First-principles data

Within Boltzmann equation in r2SCAN, with Ag's mass set to 63.5, monoclinic Ag2MgSiSeS3 (Cm) (temperature: 300, mass of: Ag, mass: 63.5) is found to have an average lattice thermal conductivity at room temperature (BTE, r2SCAN) with the atomic mass of one element changed of 1.04 W/(m K), a r2SCAN Boltzmann-transport lattice thermal conductivity κ_l along the best-conducting direction at room temperature after mass substitution on one element of 1.27 W/(m K), a lowest directional κ_L at room temperature (r2SCAN, phonon BTE, mass of one element altered) of 0.87 W/(m K), a ratio of κ_ph along the most conductive direction to that along the least conductive at room temperature with one element assigned a different mass (Boltzmann transport, r²SCAN meta-GGA) of 1.46, a direction-averaged κ_L at room temperature without isotope scattering (r2SCAN phonon BTE, modified atomic mass for one element) of 1.05 W/(m K) and a mean phonon Γ/ω at room temperature (r2SCAN BTE, atomic mass of one species altered) of 5.75 %. Within Boltzmann equation in r2SCAN, with Si's mass set to 47.9, thortveitite-type scandium disilicate (temperature: 300, mass of: Si, mass: 47.9) is found to have an average lattice thermal conductivity at room temperature (BTE, r2SCAN) with the atomic mass of one element changed of 9.37 W/(m K), a r2SCAN Boltzmann-transport lattice thermal conductivity κ_l along the best-conducting direction at room temperature after mass substitution on one element of 10.14 W/(m K), a lowest directional κ_L at room temperature (r2SCAN, phonon BTE, mass of one element altered) of 8.73 W/(m K), a ratio of κ_ph along the most conductive direction to that along the least conductive at room temperature with one element assigned a different mass (Boltzmann transport, r²SCAN meta-GGA) of 1.16, a direction-averaged κ_L at room temperature without isotope scattering (r2SCAN phonon BTE, modified atomic mass for one element) of 9.38 W/(m K) and a mean phonon Γ/ω at room temperature (r2SCAN BTE, atomic mass of one species altered) of 1.96 %. Within Boltzmann equation in r2SCAN, with Ba's mass set to 87.6, orthorhombic BaLaCuS3 (Pnma) (temperature: 300, mass of: Ba, mass: 87.6) is found to have an average lattice thermal conductivity at room temperature (BTE, r2SCAN) with the atomic mass of one element changed of 2.00 W/(m K), a r2SCAN Boltzmann-transport lattice thermal conductivity κ_l along the best-conducting direction at room temperature after mass substitution on one element of 2.33 W/(m K), a lowest directional κ_L at room temperature (r2SCAN, phonon BTE, mass of one element altered) of 1.71 W/(m K), a ratio of κ_ph along the most conductive direction to that along the least conductive at room temperature with one element assigned a different mass (Boltzmann transport, r²SCAN meta-GGA) of 1.37, a direction-averaged κ_L at room temperature without isotope scattering (r2SCAN phonon BTE, modified atomic mass for one element) of 2.01 W/(m K) and a mean phonon Γ/ω at room temperature (r2SCAN BTE, atomic mass of one species altered) of 3.68 %. delafossite LuAgO2 (temperature: 300, grain: 50, mass of: Lu, mass: 27.0) was studied in Boltzmann equation in r2SCAN, with Lu's mass set to 27, where its average lattice thermal conductivity at room temperature (BTE, r2SCAN) with the atomic mass of one element changed equals 21.56 W/(m K), its r2SCAN Boltzmann-transport lattice thermal conductivity κ_l along the best-conducting direction at room temperature after mass substitution on one element equals 21.61 W/(m K), its lowest directional κ_L at room temperature (r2SCAN, phonon BTE, mass of one element altered) equals 21.48 W/(m K), its ratio of κ_ph along the most conductive direction to that along the least conductive at room temperature with one element assigned a different mass (Boltzmann transport, r²SCAN meta-GGA) equals 1.01, its direction-averaged κ_L at room temperature without isotope scattering (r2SCAN phonon BTE, modified atomic mass for one element) equals 21.72 W/(m K) and its mean phonon Γ/ω at room temperature (r2SCAN BTE, atomic mass of one species altered) equals 2.76 %. YAB (YAl3(BO3)4) (R32) (temperature: 300, grain: 20, mass of: Al, mass: 69.7) was studied in Boltzmann equation in r2SCAN, with Al's mass set to 69.7, where its average lattice thermal conductivity at room temperature (BTE, r2SCAN) with the atomic mass of one element changed equals 9.56 W/(m K), its r2SCAN Boltzmann-transport lattice thermal conductivity κ_l along the best-conducting direction at room temperature after mass substitution on one element equals 11.29 W/(m K), its lowest directional κ_L at room temperature (r2SCAN, phonon BTE, mass of one element altered) equals 8.70 W/(m K), its ratio of κ_ph along the most conductive direction to that along the least conductive at room temperature with one element assigned a different mass (Boltzmann transport, r²SCAN meta-GGA) equals 1.30, its direction-averaged κ_L at room temperature without isotope scattering (r2SCAN phonon BTE, modified atomic mass for one element) equals 9.61 W/(m K) and its mean phonon Γ/ω at room temperature (r2SCAN BTE, atomic mass of one species altered) equals 1.13 %. CaLaMgTaO6 (Pc) (temperature: 300, mass of: La, mass: 40.1) was studied in Boltzmann equation in r2SCAN, with La's mass set to 40.1, where its average lattice thermal conductivity at room temperature (BTE, r2SCAN) with the atomic mass of one element changed equals 4.14 W/(m K), its r2SCAN Boltzmann-transport lattice thermal conductivity κ_l along the best-conducting direction at room temperature after mass substitution on one element equals 4.51 W/(m K), its lowest directional κ_L at room temperature (r2SCAN, phonon BTE, mass of one element altered) equals 3.78 W/(m K), its ratio of κ_ph along the most conductive direction to that along the least conductive at room temperature with one element assigned a different mass (Boltzmann transport, r²SCAN meta-GGA) equals 1.19, its direction-averaged κ_L at room temperature without isotope scattering (r2SCAN phonon BTE, modified atomic mass for one element) equals 4.15 W/(m K) and its mean phonon Γ/ω at room temperature (r2SCAN BTE, atomic mass of one species altered) equals 2.47 %. pyrite-type magnesium ditelluride (temperature: 300, mass of: Mg, mass: 101.0) was studied in Boltzmann equation in r2SCAN, with Mg's mass set to 101, where its average lattice thermal conductivity at room temperature (BTE, r2SCAN) with the atomic mass of one element changed equals 2.17 W/(m K), its r2SCAN Boltzmann-transport lattice thermal conductivity κ_l along the best-conducting direction at room temperature after mass substitution on one element equals 2.17 W/(m K), its lowest directional κ_L at room temperature (r2SCAN, phonon BTE, mass of one element altered) equals 2.17 W/(m K), its ratio of κ_ph along the most conductive direction to that along the least conductive at room temperature with one element assigned a different mass (Boltzmann transport, r²SCAN meta-GGA) equals 1.00, its direction-averaged κ_L at room temperature without isotope scattering (r2SCAN phonon BTE, modified atomic mass for one element) equals 2.21 W/(m K) and its mean phonon Γ/ω at room temperature (r2SCAN BTE, atomic mass of one species altered) equals 1.80 %. Within Boltzmann equation in r2SCAN+rVV10, with Cd's mass set to 24.3, MgCdZn2Te4 (I-42m) (temperature: 300, mass of: Cd, mass: 24.3) is found to have an average lattice thermal conductivity at room temperature (BTE, r2SCAN) with the atomic mass of one element changed of 9.60 W/(m K), a r2SCAN Boltzmann-transport lattice thermal conductivity κ_l along the best-conducting direction at room temperature after mass substitution on one element of 10.01 W/(m K), a lowest directional κ_L at room temperature (r2SCAN, phonon BTE, mass of one element altered) of 8.77 W/(m K), a ratio of κ_ph along the most conductive direction to that along the least conductive at room temperature with one element assigned a different mass (Boltzmann transport, r²SCAN meta-GGA) of 1.14, a direction-averaged κ_L at room temperature without isotope scattering (r2SCAN phonon BTE, modified atomic mass for one element) of 9.87 W/(m K) and a mean phonon Γ/ω at room temperature (r2SCAN BTE, atomic mass of one species altered) of 1.07 %. Within Boltzmann equation in r2SCAN, with Sn's mass set to 91.2, triclinic Zr3SnO8 (P1) (temperature: 300, grain: 20, mass of: Sn, mass: 91.2) is found to have an average lattice thermal conductivity at room temperature (BTE, r2SCAN) with the atomic mass of one element changed of 6.63 W/(m K), a r2SCAN Boltzmann-transport lattice thermal conductivity κ_l along the best-conducting direction at room temperature after mass substitution on one element of 7.22 W/(m K), a lowest directional κ_L at room temperature (r2SCAN, phonon BTE, mass of one element altered) of 6.07 W/(m K), a ratio of κ_ph along the most conductive direction to that along the least conductive at room temperature with one element assigned a different mass (Boltzmann transport, r²SCAN meta-GGA) of 1.19, a direction-averaged κ_L at room temperature without isotope scattering (r2SCAN phonon BTE, modified atomic mass for one element) of 6.68 W/(m K) and a mean phonon Γ/ω at room temperature (r2SCAN BTE, atomic mass of one species altered) of 1.80 %. hexagonal germanium disulfide (P63mc) (temperature: 300, mass of: Ge, mass: 118.7) was studied in Boltzmann equation in r2SCAN+rVV10, with Ge's mass set to 118.7, where its average lattice thermal conductivity at room temperature (BTE, r2SCAN) with the atomic mass of one element changed equals 8.16 W/(m K), its r2SCAN Boltzmann-transport lattice thermal conductivity κ_l along the best-conducting direction at room temperature after mass substitution on one element equals 11.39 W/(m K), its lowest directional κ_L at room temperature (r2SCAN, phonon BTE, mass of one element altered) equals 1.72 W/(m K), its ratio of κ_ph along the most conductive direction to that along the least conductive at room temperature with one element assigned a different mass (Boltzmann transport, r²SCAN meta-GGA) equals 6.62, its direction-averaged κ_L at room temperature without isotope scattering (r2SCAN phonon BTE, modified atomic mass for one element) equals 8.31 W/(m K) and its mean phonon Γ/ω at room temperature (r2SCAN BTE, atomic mass of one species altered) equals 2.86 %. Within Boltzmann equation in r2SCAN, with O's mass set to 7.4, tetragonal La2ReO5 (I4/m) (temperature: 300, mass of: O, mass: 7.4) is found to have an average lattice thermal conductivity at room temperature (BTE, r2SCAN) with the atomic mass of one element changed of 8.15 W/(m K), a r2SCAN Boltzmann-transport lattice thermal conductivity κ_l along the best-conducting direction at room temperature after mass substitution on one element of 8.23 W/(m K), a lowest directional κ_L at room temperature (r2SCAN, phonon BTE, mass of one element altered) of 8.10 W/(m K), a ratio of κ_ph along the most conductive direction to that along the least conductive at room temperature with one element assigned a different mass (Boltzmann transport, r²SCAN meta-GGA) of 1.02, a direction-averaged κ_L at room temperature without isotope scattering (r2SCAN phonon BTE, modified atomic mass for one element) of 8.15 W/(m K) and a mean phonon Γ/ω at room temperature (r2SCAN BTE, atomic mass of one species altered) of 2.08 %. gurimite (barium orthovanadate) (temperature: 300, mass of: V, mass: 74.9) was studied in Boltzmann equation in r2SCAN, with V's mass set to 74.9, where its average lattice thermal conductivity at room temperature (BTE, r2SCAN) with the atomic mass of one element changed equals 1.01 W/(m K), its r2SCAN Boltzmann-transport lattice thermal conductivity κ_l along the best-conducting direction at room temperature after mass substitution on one element equals 1.07 W/(m K), its lowest directional κ_L at room temperature (r2SCAN, phonon BTE, mass of one element altered) equals 0.98 W/(m K), its ratio of κ_ph along the most conductive direction to that along the least conductive at room temperature with one element assigned a different mass (Boltzmann transport, r²SCAN meta-GGA) equals 1.10, its direction-averaged κ_L at room temperature without isotope scattering (r2SCAN phonon BTE, modified atomic mass for one element) equals 1.01 W/(m K) and its mean phonon Γ/ω at room temperature (r2SCAN BTE, atomic mass of one species altered) equals 7.80 %.